Calculated properties

Within r²SCAN, α-O4TeV (space group P21/c, No. 14) is found to have a magnetic moment per atom of 0.17 Bohr magnetons per atom.